{"formula": "CoPt3Ni4Si8", "sg": "Cm, no. 8", "case": "-0.5% uniaxial strain along [001]", "xc": "PBEsol", "density of states within about 0.4 eV of the Fermi level [states/eV per atom]": 0.280, "energy relative to the unstrained cell [meV/atom]": 0.189, "uniaxial stress, positive in tension [GPa]": -0.943}
{"formula": "NbMo3S8", "sg": "P-6m2", "case": "+3% biaxial strain in the (0001) plane", "xc": "PBE", "remark": "doubtful", "density of states within about 0.4 eV of the Fermi level [states/eV per atom]": 0.197}
{"formula": "MoTi3Nb2N6", "sg": "P4/mmm", "case": "on the lattice of HfTi3Nb2N6", "xc": "PBEsol", "density of states within about 0.4 eV of the Fermi level [states/eV per atom]": 0.523}
{"formula": "Fe3SSe2", "sg": "P4/nmm, no. 129", "case": "+1.6% biaxial strain in the (001) plane", "xc": "rev-vdW-DF2", "density of states within about 0.4 eV of the Fermi level [states/eV per atom]": 0.698, "largest spin moment on one atom [μB]": 0.005, "energy relative to the unstrained cell [meV/atom]": 4.635, "mean in-plane stress, positive in tension [GPa]": 2.743}
{"formula": "Mo3ReS8", "sg": "P-6m2", "case": "+2% uniaxial strain along [11-20]", "xc": "LDA", "density of states within about 0.4 eV of the Fermi level [states/eV per atom]": 0.264}
{"formula": "MnTe", "sg": "Fm-3m, no. 225", "case": "no spin", "xc": "LDA", "density of states within about 0.4 eV of the Fermi level [states/eV per atom]": 2.628}
{"formula": "HfTi2VO8", "sg": "Cmmm, no. 65", "xc": "SCAN", "remark": "doubtful: the average over energy may be far from the value at the Fermi level itself, and can even change the other way", "density of states within about 0.4 eV of the Fermi level [states/eV per atom]": 0.226, "spin polarisation near the Fermi level [%]": 99.57}
{"formula": "TiCo6Ge6", "sg": "P6/mmm, no. 191", "xc": "PBEsol", "density of states within about 0.4 eV of the Fermi level [states/eV per atom]": 0.790}